Computed values

Formula; Symmetry; Theory; Volume [Å³/atom]
ZnCd3SSeTe2; Pm; DFT (PBEsol); 28.6